Calculations on a C-on-Se substitution (3-fold site) in α-Bi₂Se₃ (doped with 4.76% carbon) with DFT-LDA (remark: doubtful: the moment doesn't fit the electron count, so bands are partly filled on this k-mesh) yield a total spin magnetic moment of the cell of 0.570 μB and a largest single-site spin moment (m_max) of 0.265 μB.
With GGA-PBEsol, we obtain for TiTaW₂ (space group Imm2) an E_f of -0.06 eV atom⁻¹.
Calculations on a 2D sheet of WMoS₃Se (space group Pmn2₁) (2-layer slab) with rVV10 yield a harmonic average of the effective mass of holes over crystal directions of 1.110 m_0.
With HSE12s, we obtain for Y₂HfGa₂(100) (space group P4/mbm) (7.3 Å thin film) a computed electronic band gap of 0.00 eV.